Pd4La3As4 (space group Immm, No. 71)
functional: r2SCAN
minimum palladium–arsenic bond distance d_min: 2.45 angstrom
minimum lanthanum–arsenic bond distance d_min: 3.21 angstrom
minimum lanthanum–palladium bond distance d_min: 3.21 angstrom